## Ti3O5 (C2/m)
r²SCAN results
density: 4.28 g/cm³
energy above competing phases: 4 meV/atom
states at Fermi level: 0.25 per eV per atom
measured: density 4.24 g/cm³ (monoclinic, X-ray density)

## InGaSe3 (P61)
r2SCAN+rVV10 results
net magnetic moment: 0.00 μB per atom

## (110) orthorhombic Hg₄Te₃Se surface (Pmn2₁)
r2SCAN+rVV10 results
surface energy: 0.22 J/m²

## Co7PtSi16 (Fm-3m)
r²SCAN results
formation energy: -0.41 eV per atom

## tetragonal Ni₃Pt₄Ga (I4/mmm)
LDA results
density: 16.58 g/cm³
energy above competing phases: 4 meV/atom
states at Fermi level: 1.31 per eV per atom

## orthorhombic Al₅Sb₃Te₃ (Pmm2)
r2SCANh results
net magnetic moment: 0.00 μB per atom

## triclinic Ba₄Au₇GaF₃₂ (P1)
HSE06 results
theoretical least direct gap: 4.57 eV
theoretical band gap with spin-orbit coupling: 4.37 eV

## Sc2ZrTi2N6 (Cmcm)
r²SCAN results
shear modulus: 147 GPa
Young's modulus: 358 GPa

## dehydroxylated pyrophyllite (Al₂Si₄O₁₁) (P-1)
r2SCAN+rVV10 results
exfoliation energy: 15.0 meV/Å²

## tetragonal Y₂Sc₂Ga₂O (I4/mmm)
r2SCAN+rVV10 results
volume: 20.1 Å³ per atom

## (411) cubic Nd₃Au₃Bi₄ surface (I-43d)
r2SCAN+rVV10 results
remark: may be polar
surface energy: 1.12 J/m²

## orthorhombic nickel sulphate (NiSO₄) (Cmcm)
r2SCAN+rVV10 results
shear modulus: 62 GPa
Young's modulus: 154 GPa